Calculated properties

Within rev-vdW-DF2, CrMoO6 (space group Amm2) is found to have a crystal density of 4.159 g/cc, a mean nearest-neighbour (NN) spacing of 1.748 Å, an a-axis length of 3.626 Å, a b-axis lattice constant of 3.654 Å, a c lattice constant of 14.70 Å and a ⟨d<sub>NN</sub>⟩ (Cr site, 5-fold coordination) of 1.800 Å.